Computed values

crystal & symmetry & system & method & remark & result & measured \\
\hline
CaCuO2 & P4/mmm & neutral Ca vacancy, 32-atom cell & PBE & - & density of states within about 0.4 eV of the Fermi level 0.329 states/eV per atom & - \\
Sr$_3$Mg$_3$N$_4$ & P2/m & neutral V$_\text{Mg}$ (10-fold site), 30 atoms per supercell & PBE & doubtful & density of states within about 0.4 eV of the Fermi level 0.343 states/eV per atom & - \\
Pt$_5$InP & P4/mmm & Ge$_\text{P}$, 1 out of 4 & PBE & - & density of states within about 0.4 eV of the Fermi level 0.256 states/eV per atom & - \\
hafnium trialuminide & C2/m & Ga$_\text{Al}$ (site 1 of 3), 1 out of 24 & LDA & - & density of states within about 0.4 eV of the Fermi level 0.267 states/eV per atom & - \\
ordered Hf$_{0.5}$Zr$_{0.5}$N & P$\bar{6}$m2 & neutral V$_\text{Hf}$, 36 atoms per supercell & PBE & - & density of states within about 0.4 eV of the Fermi level 0.259 states/eV per atom & - \\
VSnTe4 & P2/m & - & rVV10 & - & density of states within about 0.4 eV of the Fermi level 0.753 states/eV per atom; largest spin moment on one atom 1.197 μB & - \\
MoSi2-type Cr$_2$Al & - & - & PBEsol & - & density of states within about 0.4 eV of the Fermi level 0.770 states/eV per atom & - \\
Si$_4$C$_3$Ge & Amm2 & - & PBEsol & - & density of states within about 0.4 eV of the Fermi level 0.111 states/eV per atom & - \\
Si$_4$CGe$_3$ & Amm2 & As$_\text{Ge}$ (site 2 of 2), 1 out of 12 & PBEsol & - & density of states within about 0.4 eV of the Fermi level 0.143 states/eV per atom & - \\
ordered Ta$_{0.25}$Nb$_{0.75}$O$_2$ & C2/m & - & r2SCAN & - & density of states within about 0.4 eV of the Fermi level 0.439 states/eV per atom & - \\
zinc-blende Sn$_{0.5}$Ge$_{0.5}$ & - & - & revPBE & - & density of states within about 0.4 eV of the Fermi level 0.053 states/eV per atom & - \\
Sn2GeSi5 & R3m & neutral Si-on-Ge antisite, 32-atom cell & r2SCAN & - & density of states within about 0.4 eV of the Fermi level 0.044 states/eV per atom & - \\
NbSiC$_2$ & P3m1 & Ga$_\text{Si}$ (site 2 of 4), 8.33% Ga doping & PBEsol & doubtful: the average over energy may be far from the value at the Fermi level itself, and can even change the other way & density of states within about 0.4 eV of the Fermi level 0.214 states/eV per atom & - \\
BaPbNb$_2$O$_6$ & P4/mmm & - & RPBE & - & density of states within about 0.4 eV of the Fermi level 0.286 states/eV per atom & - \\
Rh$_3$Si$_2$ & P$\bar{3}$m1 & Fe$_\text{Rh}$ (12-fold site), 1 out of 18 & r²SCAN+rVV10 & - & density of states within about 0.4 eV of the Fermi level 0.238 states/eV per atom; spin polarisation near the Fermi level -6.77 %; net spin moment of the cell 1.762 μB; largest spin moment on one atom 1.964 μB & - \\
Zr$_5$C$_2$N$_3$ & R$\bar{3}$m & P$_\text{C}$, 25% P doping & PBE & - & density of states within about 0.4 eV of the Fermi level 0.297 states/eV per atom & - \\
Ga$_{2}$SSb$_{2}$SeTe$_{4}$ & Imm2 & - & PBEsol & - & density of states within about 0.4 eV of the Fermi level 0.372 states/eV per atom & - \\
Be$_4$ReGa & F$\bar{4}$3m & neutral C$_\text{i}$, 24 atoms per supercell & PBE & - & density of states within about 0.4 eV of the Fermi level 0.353 states/eV per atom & - \\
nickel disilicide & Fm$\bar{3}$m & In$_\text{Si}$, 1 out of 16 & PBE & - & density of states within about 0.4 eV of the Fermi level 0.289 states/eV per atom & - \\
elemental magnesium & Cmcm & - & PBE & - & density of states within about 0.4 eV of the Fermi level 0.412 states/eV per atom; Drude plasma energy (mean over directions) 7.690 eV; resistivity times mean free path, ρλ (mean over directions) 9.698 10⁻¹⁶ Ω m² & - \\
InGaTe2 & R-3m & As substituting for Te, 7.14% As & r2SCAN & - & density of states within about 0.4 eV of the Fermi level 0.380 states/eV per atom & - \\
tr6-calcium disilicide & - & neutral Si$_\text{i}$, 24 atoms per supercell & PBEsol & - & density of states within about 0.4 eV of the Fermi level 0.261 states/eV per atom & - \\
Mo$_6$SbS$_8$ & R$\bar{3}$ & Cl$_\text{S}$ (next to 4 Mo), 12.5% Cl doping & r2SCAN & doubtful: the average over energy may be far from the value at the Fermi level itself, and can even change the other way & density of states within about 0.4 eV of the Fermi level 0.129 states/eV per atom & - \\
Mn3Si & Fm-3m & - & PBE & doubtful & density of states within about 0.4 eV of the Fermi level 0.775 states/eV per atom; spin polarisation near the Fermi level 81.57 %; largest spin moment on one atom 2.523 μB & ordered moment = 0.19 μB (DO3, for Mn, A,C site) \\
Mg3CoSi2O8 & Pmc21 & - & WC & doubtful & density of states within about 0.4 eV of the Fermi level 0.255 states/eV per atom; spin polarisation near the Fermi level -99.96 % & - \\
Be2YNbSi2 & P-3m1 & neutral Si-on-Nb antisite, under +2% of biaxial strain in the (0001) plane (on the ordered crystal's own axes), 24-atom cell & r2SCAN & - & density of states within about 0.4 eV of the Fermi level 0.287 states/eV per atom & - \\
Ge$_5$Sn$_7$ & Pmm2 & - & PBEsol & doubtful & density of states within about 0.4 eV of the Fermi level 0.115 states/eV per atom & - \\
TaNbRu$_5$Co & Immm & Zr$_\text{Nb}$, 1 out of 4 & RPBE & - & density of states within about 0.4 eV of the Fermi level 1.155 states/eV per atom & - \\
SrGaAl$_2$As & P3m1 & Cd$_\text{Ga}$, 1 out of 6 & vdW-DF & - & density of states within about 0.4 eV of the Fermi level 0.257 states/eV per atom & - \\
tungsten mononitride & P6$_3$mc & (10$\bar{1}$0) surface, 5.1 Å thick layer & rev-vdW-DF2 & doubtful & density of states within about 0.4 eV of the Fermi level 0.793 states/eV per atom & - \\
TiNbAl$_6$ & Cmmm & - & r2SCAN & - & density of states within about 0.4 eV of the Fermi level 0.302 states/eV per atom & - \\
Ge$_6$Si$_5$C & P3m1 & neutral Ge$_\text{Si}$ (site 5 of 5), 36 atoms per supercell & GFN1-xTB (tight binding) & - & density of states within about 0.4 eV of the Fermi level 0.160 states/eV per atom & - \\